With r2SCAN+D3(BJ), we obtain for a (100)-oriented surface of SnPbGe2 (Pmn21, no. 31) (8.8-Å-thick slab) a work function of 4.45 eV.